Computed values

a Li3Al2(0001) slab (space group R-3m) (9.4 Å slab) was studied in PBE, where its specific surface energy equals 1.85 J/m^2.
a RuIr(110) slab (space group P4/mmm) (9.6 Å slab) was studied in LDA (remark: doubtful: it includes the strain energy of another functional's geometry), where its specific surface energy equals 3.93 J/m^2.
Within WC, the (0001) surface of ScCd3 (space group P63/mmc) (12.0 Å film) (remark: doubtful: it includes the strain energy of another functional's geometry) is found to have a specific surface energy of 1.04 J/m^2.
Within PBEsol, a TiTaGe2Si2(100) slab (space group C2) (4.3 Å slab) is found to have a specific surface energy of 1.65 J/m^2.
A (0001) slab of karelianite (V2O3) (9.6 Å slab) was studied in WC (remark: doubtful: it includes the strain energy of another functional's geometry), where its specific surface energy equals 1.78 J/m^2.
A (110) slab of vaesite (NiS2) (7.8 Å slab) was studied in r2SCAN (remark: doubtful: it includes the strain energy of another functional's geometry), where its specific surface energy equals 0.61 J/m^2.
Within PBEsol+U, a TiSiO4(010) slab (space group Cmmm) (9.5 Å slab) (remark: doubtful: it includes the strain energy of another functional's geometry) is found to have a specific surface energy of 1.31 J/m^2.
a rock-salt HfN(001) slab (space group Fm-3m) (6.8 Å slab) was studied in revPBE (remark: doubtful: it includes the strain energy of another functional's geometry), where its specific surface energy equals 1.29 J/m^2.